With ωB97M-V/SMD//B3LYP-D4, we obtain for the splitting of the Si–Si bond of the SiGe model cluster Si(OH)3-Si(SiH3)(GeH3)2 in water with HF2⁻ as the etching species (microsolvated by 3 extra waters, 1 mol/L etchant, associative route) (remark: this method missed its lab check) a Gibbs free energy of the product complex relative to the separated reactants at 25 °C of -99.1 kJ mol⁻¹.

Calculations on the gas-phase ligand exchange RhCl(PF3)2 + SiH2I2 → RhI(PF3)2 + SiH2ClI with ωB97X-D3(BJ) yield a molar reaction entropy ΔrS at T = 298 K and p = 1 bar of 0.1 J/(mol K) and a ZPE contribution to the enthalpy of reaction of 0.7 kJ mol⁻¹.

With r²SCAN, we obtain for a free-standing 1.17 nm thick (001) film of tantalum arsenide TaAs in I4_1md (asymmetric slab of 8 atomic layers, Ta-terminated top surface with an ordered N adlayer at 8.4 atoms/nm², T = 300 K, transport along the lower-conductance in-plane <100> direction, projected onto atomic spheres) a relative contribution of adsorbed nitrogen to the ballistic conductance of 9.1 %, a fraction of the ballistic conductance carried by layer 1 from the top (Ta) of 13.7 %, a fraction of the ballistic conductance carried by layer 2 from the top (As) of 6.9 %, a fraction of the ballistic conductance carried by layer 3 from the top (Ta) of 19.7 %, a fraction of the ballistic conductance carried by layer 4 from the top (As) of 3.9 % and a fraction of the ballistic conductance carried by layer 5 from the top (Ta) of 17.2 %.

Calculations on an ordered alloy with Os on 1 of 16 Cu sites in Cu in Fm-3m (Cu15Os (neutral, Im-3m), loaded in tension along [110] with the transverse and shear stresses relaxed) with GGA-PBEsol yield a true stress in tension at 8.1% strain of 5.28 GPa, a true stress in tension at 8.8% strain of 5.02 GPa and a true stress in tension at 10% strain of 4.07 GPa.